Calculated properties

crystal & space group & system & theory & remark & result \\
\hline
PbGe3Si2N8 & R3m, #160 & - & PET-OMat-S (machine-learned potential) & - & formation enthalpy 0.0 eV atom⁻¹ \\
Sm2ZnAl & P4/mmm, #123 & - & PET-OMat-S (machine-learned potential) & - & formation enthalpy -0.4 eV atom⁻¹ \\
Ga3BP4 & Pmm2 & - & QSGW & - & theoretical E_gap 1.8 eV \\
Mg4IrAuSn2 & P-6m2, #187 & - & PBEsol & - & V/N 20 A^3/atom \\
PdP2O6 & Pmna & - & PBEsol & without LO-TO splitting & top zone-centre optical mode 1174 cm^-1 \\
MnZnSn & P4/nmm & on the lattice of MnZnGe & HISS & - & lowest ω_opt(Γ) (< 0 if imaginary) 81.28 cm^-1 \\
ScCo3Al2 & P4/mmm, #123 & - & PBEsol+SOC & - & DOS within ~0.2 eV of E_F 0.515 states/eV per atom \\
SrCaAg2P2 & P-3m1 & - & PET-OMAD-S (machine-learned potential) & - & shear modulus (VRH average) 37.12 GPa; Young's modulus (Voigt–Reuss–Hill average) 92.88 GPa; single-crystal elastic constant C11 145.2 GPa; single-crystal elastic constant C12 55.04 GPa; single-crystal elastic constant C13 32.84 GPa; single-crystal elastic constant C33 71.41 GPa \\
ScInS2 & P63/mmc & -4.5% biaxial strain in the (0001) plane & N12 & without LO-TO splitting & top zone-centre optical mode 399 cm^-1 \\
NaLiCdTiO4 & I-4 & +1.5% biaxial strain in the (001) plane & r2SCAN & - & strain component in the direction normal to (001) -2.949 % \\
CaTaNbO6 & Cm & - & MACE-MPA-0 (machine-learned potential) & - & lowest ω_opt(Γ) (< 0 if imaginary) 111.8 cm^-1 \\
Pb2Ge3C & Cm, #8 & at 2 GPa & r2SCAN & without LO-TO splitting & top zone-centre optical mode 621 cm^-1 \\